[DFT (PBEsol)] Ga2InB2As5 in Imm2: V/N = 19.4 A^3/atom
[LAK] Ba2SrTlO in P4/mmm: V/N = 33.3 A^3/atom
[DFT-LDA] Li3Zn in Fm-3m: V/N = 14.9 A^3/atom
[DFT (PBEsol)] SnCd2S2Se in I4mm: V/N = 21.9 A^3/atom